DFT results

Within PBEsol, orthorhombic SrPbO₃ (No. 62) (partner: Pt(111), face: (0 0 1)) is found to have a work of adhesion to Pt(111) by PBEsol of 1.58 J/m², a wetting ratio with Pt(111) by PBEsol of 0.43 and an energy of the interface with Pt(111) by PBEsol of 1.20 J/m².